Simulation summary

BaO<sub>6</sub>SrZr<sub>2</sub> in P4/mmm; PBE0@PBE; calculated band gap: 5.91 eV
AlGa<sub>5</sub>N<sub>6</sub> in P3m1, +0.8% equibiaxial strain in (0001); GGA-PBEsol; energy relative to the unstrained cell: 1.833 meV/atom; mean in-plane stress, positive in tension: 3.375 GPa